Computed values

Compound, Symmetry, Case, Method, Remark, Result
body-centered cubic Ba, -, r²SCAN geometry, LAK + Boltzmann transport with a constant relaxation time, the same calculation in r2SCAN missed its lab check on Hall coefficients for a constant mean free path; the structure isn't fully relaxed, "295 K ordinary Hall coeff. (low field, − for electrons, + for holes) 6.95 ×10⁻¹⁰ m³/C"
a-InGaZnO (In:Ga:Zn = 1:1:2), -, "Zn atom (with a share of the trapped electrons; neighbours O at 1.98, 2.00 and 2.12 Å; nearest metal Zn at 2.74 Å; 4.29 Å from the defect) at interstitial H (charge -1; as a hydroxyl; nearest metals Zn at 2.4 Å, Zn at 2.4 Å, Zn at 2.5 Å, Ga at 2.8 Å and In at 3.0 Å)", r²SCAN ΔSCF, "not checked against measurements; a learned potential made the glass; it may ionize in a larger cell; metals trap two of the electrons, and in HSE06 such forms are almost never as stable as charge +1; without the cell's charged background, about 0.2 eV higher per unit of positive charge", ΔEB(Zn 2p) with respect to the pristine-film Zn average -0.22 eV
Hf6NiSb2, P-62m, r2SCAN structure, PBEsol + Boltzmann transport with a constant mean free path, the same calculation in r2SCAN missed its lab check; so anisotropic that a polycrystal's value can lie far from the mean, "295 K Hall concentration (unsigned, from the mean Hall coefficient) 0.355 ×10²² cm⁻³"
a-SiO2 with 2.1 OSiMe3/nm² and 2.1 OH/nm², -, "etch step (*O)3Si(OH) + HF(g) → (*O)3SiF + H2O(g) (HF replacing OH), initial coordination shell of the reacting Si: 4 O at 1.60, 1.61, 1.62 and 1.65 Å, scissile bond 1.62 Å, supercell area 1.45 nm²", r²SCAN+rVV10, one patch of a glass that a learned potential made; one site of one small amorphous model, "highest occupied orbital energy of the initial slab on the absolute vacuum scale -7.00 eV; E_LUMO − E_vac of the slab before reaction -1.40 eV; highest occupied energy level of the slab relative to vacuum after the reaction step and removal of any gaseous product -6.84 eV; E_LUMO − E_vac of the slab (after the step, any gaseous product desorbed) -1.27 eV"
cubic diamond (C), -, "substitutional Os impurity (OsC), total magnetic moment 0 μB for q = 0 and 1 μB for q = -1", DD-r²SCAN, -, (1-/0) thermodynamic transition level above the valence band edge 5.25 eV; (1-/0) thermodynamic transition level below the conduction band edge 0.34 eV
bare a-InGaZnO4 surface, -, "surface O atom (bonded to 2 Ga, and to B of the adsorbate; 0.3 Å below the adsorbate-free surface's top heavy atom) beside intact adsorbed BF3, areal coverage of 0.86 per square nanometer", r²SCAN ΔSCF on r²SCAN+rVV10 geometries, "its lab check passed, but had no case like this; one small patch, and a learned potential made the glass", O 1s XPS binding energy referred to the vacuum level of the surface before adsorption and calibrated to a single measured peak 537.84 eV; O 1s binding energy shift relative to the substrate peak 1.80 eV; initial-state component of the O 1s binding energy shift with respect to the substrate line 0.95 eV; core-hole screening contribution to the O 1s BE shift relative to the substrate signal 0.85 eV
reaction WO2Cl2* + H* → WO2Cl* + HCl* on the W(110) surface, -, -, harmonic transition-state theory on optB88-vdW//rev-vdW-DF2, "the same calculation in rev-vdW-DF2 missed its lab check on barriers; probably too high; no saddle, and the path may rise further", "lg(k_rev/s⁻¹) at 300 °C, site-normalised, unit coverages 9.8"
single Fe atom on suspended monolayer h-BN with a six-atom nanopore (one ring missing), -, -, r²SCAN+rVV10, "not checked against measurements; the atom falls into the opening, which then holds it; leaving the opening costs more", through-sheet diffusion barrier from where the atom lands 0.00 eV
H/Si(111) at a coverage of one H on every top-layer Si atom, -, "etch step (*Si)Ge(OH)3 + HCl(g) → *SiH + GeCl(OH)3(g) (HCl breaking the last Ge-Si back bond), lateral cell size: 1.15 nm²", HSE06-D3(BJ)//r²SCAN+rVV10 with a CCSD(T) cluster correction, r2SCAN+rVV10 missed its lab check on barriers, energy barrier from the adsorbed reactants to the transition state 1.93 eV; transition-state energy relative to the separated reactants 1.59 eV; transition-state energy relative to the adsorbed products 1.95 eV
5-layer stack of BN in Ab Ca Ab Bc Ca stacking, -, "stacking written from the bottom layer up, anion sites capitalized", HSE06 on r²SCAN+rVV10 geometries, not checked against measurements, valence band edge vs. the vacuum level above the top surface (at 0.95 of the way along Γ→K) -6.318 eV; proportion of the valence-band-edge state localised in layer 1 from the bottom 16 %; proportion of the valence-band-edge state localised in layer 2 from the bottom 76 %; proportion of the valence-band-edge state localised in layer 3 from the bottom 8 %; proportion of the valence-band-edge state localised in layer 4 from the bottom 0.00 %; proportion of the valence-band-edge state localised in layer 5 from the bottom 0.00 %
gaseous GeF2(OH)2, -, name: difluorodihydroxygermane, ωB97X-D3(BJ), -, net atomic charge of germanium in the Hirshfeld scheme 0.69 e; partial charge per F atom (Hirshfeld) -0.23 e; Hirshfeld charge per hydroxo ligand -0.12 e
V_O near the interface of m-HfO2 (001) over amorphous SiO2, -, "0.2 Å into the monoclinic HfO2 from interface 1, at a site bonded to 2 Hf + 1 Si", HSE06, one site in one model; this method missed its lab check, ε(0/-1) − E_VBM (monoclinic HfO2) 5.32 eV; thermodynamic transition level (0/-1) below the monoclinic HfO2 CBM 0.36 eV; Fermi level above the amorphous SiO2 VBM at which charge states 0 and -1 have equal formation energy 5.86 eV; conduction band minimum of amorphous SiO2 minus the (0/-1) charge transition level 1.61 eV; ε(-1/-2) − E_VBM (monoclinic HfO2) 5.57 eV; thermodynamic transition level (-1/-2) below the monoclinic HfO2 CBM 0.11 eV
gas-phase reaction Sn(NHtBu)4 → Sn(NH2)(NHtBu)3 + Me2C=CH2, -, -, ωB97M(2)//PBE0-D3(BJ), not checked against measurements, ΔH_rxn at 298 K 66.7 kJ/mol
fluorinated silicate glass (SiOF) containing 7 at.% F (Si36F8O68 cell), -, "reaction Si-F + HF → Si-F + HF of one molecule with one Si-F bond, at one 1.58 Å bond picked as typical, with the attacked Si bonded to F at 1.58, O at 1.60, O at 1.61 and O at 1.61 Å, and the leaving F to 1 Si, in the product", r²SCAN+rVV10, the glass is a bond-switching model, Bader charge on Si at the site of attack 3.28 e; partial charge (Bader) on the molecule's F -0.85 e
a-InGaZnO (In:Ga:Zn = 1:3:6), -, "In atom (bonded to 5 O; 2.65 Å from the defect) at interstitial H (charge +1; as a hydroxyl; nearest metals Ga at 2.4 Å, In at 2.6 Å, In at 2.6 Å, Zn at 2.7 Å and Zn at 2.9 Å)", r2SCAN, "not checked against measurements; a learned potential made the glass; without the cell's charged background, about 0.2 eV higher per unit of positive charge; with the core hole its sign may differ", "initial-state contribution to the In 1s binding energy shift from the average over In atoms in the defect-free film 0.01 eV; In 1s BE shift (initial state only, same atom, defective minus pristine) 0.09 eV"
the gas-phase addition MoO2Br2 + HCHO → Mo(HCOO)(OH)Br2, -, -, ωB97X-D3(BJ), -, "relative entropy ΔS of the singlet TS in step 2 of 2 at 298 K and 1 bar (separated reactants as zero) -187.7 J/(mol K); ΔZPVE (TS minus isolated reactants, singlet PES, step 2 of 2) 3.4 kJ/mol"